Simulation summary

When Lu17Al6TcO36 (P1) is calculated with PBE0 (remark: the magnetic order is undecided), the magnetization M is 0.03 μB/atom. When a (010)-oriented HfZr2N surface (Cmc2_1) is calculated with r2SCAN+rVV10, the workfunction is 3.49 eV. When a (100)-oriented Lu2CdSe4 surface (Fd-3m) is calculated with r2SCAN (remark: may be polar), the surface formation energy is 0.68 J/m2. We ran r2SCAN on the (211) surface of In3AlP4 (I-42m) and found that its surface formation energy is 0.95 J/m2.